Simulation summary

compound, symmetry, functional, static relative permittivity
AlCsSiS4, C2, r2SCAN+rVV10, 5.2